Calculations on AgPbTeF (P4/nmm, tetragonal) with BEEF-vdW yield an elastic Debye temperature of 166.6 K.